{"formula": "Ag2MgS4Ti", "sg": "I-4", "xc": "r²SCAN", "elastic stiffness C11 [GPa]": 73.9, "elastic stiffness C12 [GPa]": 54.0, "elastic stiffness C13 [GPa]": 54.3, "elastic stiffness C33 [GPa]": 69.9, "elastic stiffness C44 [GPa]": 15.2, "elastic stiffness C66 [GPa]": 16.9}